DFT results

Crystal	Case	Method	Remark	ΔE_removal at the most favorable site found, with any ligands drawn from the surface [eV]
F/Al(100) with 25.1 F atoms nm⁻² adsorbed on the originally clean surface	removal of one surface atom as AlF3(g), 1.27 nm² supercell	rev-vdW-DF2//r²SCAN+rVV10	not checked against measurements; a rebuilt layer, which a real surface needn't reach; an upper bound	4.55
initially bare wurtzite ZnO(10-10), after replacing 6.0 O per nm² by 2 F each	removal of one surface atom as ZnF2(g), 1.34 nm² cell	HSE06//r²SCAN+rVV10	not checked against measurements; an upper bound	3.68
rearranged form of amorphous Si3N4 with F and NH, after replacing 5.2 N per nm² by 3 F each	removal of one surface atom as SiF4(g), 1.16 nm² supercell	RPBE//r²SCAN+rVV10	not checked against measurements; a rebuilt layer, which a real surface needn't reach; an upper bound; one patch of a glass that a learned potential made	-1.14
Si(100)-(2×1), with one Cl on each dimer atom, after replacing 5.1 Cl per nm² by F	removal of one surface atom as SiF(g), 1.18 nm² cell	r²SCAN+rVV10	not checked against measurements; an upper bound	6.08
hydroxylated (101) surface of α-cristobalite SiO2, initially with 4.9 single silanol groups nm⁻², after adsorbing 4.9 HCl nm⁻²	removal of one surface atom as H2O(g), 1.63 nm² supercell	RPBE//r²SCAN+rVV10	not checked against measurements; an upper bound	0.67
(0001) surface of AlN, three quarters of its topmost aluminum atoms capped by NH2 and the remainder by NH3, following adsorption of 1.0 HF per square nanometer	removal of one surface atom as NH3(g), 1.00 nm² supercell	HSE06//r²SCAN+rVV10	not checked against measurements; an upper bound; the polar slab has an unscreened field	0.18
Cl/Cu(100) with 15.8 Cl atoms nm⁻² adsorbed on the originally clean surface	removal of one surface atom as Cu(g), 1.01 nm² supercell	RPBE//r²SCAN+rVV10	not checked against measurements; a rebuilt layer, which a real surface needn't reach; an upper bound	3.15
S/Mo(110) with 4.8 S atoms nm⁻² adsorbed on the originally clean surface	removal of one surface atom as Mo(g), 0.84 nm² supercell	RPBE//r²SCAN+rVV10	not checked against measurements; an upper bound	6.54
OH-covered bixbyite-type In2O3(111) with 3.4 nm⁻² bridge-bonded OH, after one-for-one F-for-OH exchange of 3.4 OH nm⁻²	removal of one surface atom as InF3(g), 1.78 nm² supercell	RPBE//r²SCAN+rVV10	not checked against measurements; an upper bound	5.03
Ge(111) with top-site H termination (one H per top Ge atom) and 2.4 I per nm² substituted for H	removal of one surface atom as GeI(g), 1.25 nm² supercell	rev-vdW-DF2//r²SCAN+rVV10	not checked against measurements; an upper bound	4.26
initially bare Si0.5Ge0.5(100), with buckled dimers (p(2×2)), after adsorbing 4.9 F per nm²	removal of one surface atom as SiF4(g), 1.23 nm² supercell	rev-vdW-DF2//r²SCAN+rVV10	not checked against measurements; a rebuilt layer, which a real surface needn't reach; an upper bound; one random arrangement of the alloy	1.70
hydroxylated α-Al2O3(0001), with 15.3 bridging OH per nm², after adsorbing 5.8 HCl per nm²	removal of one surface atom as AlCl3(g), 1.37 nm² cell	rev-vdW-DF2//r²SCAN+rVV10	not checked against measurements; an upper bound	3.62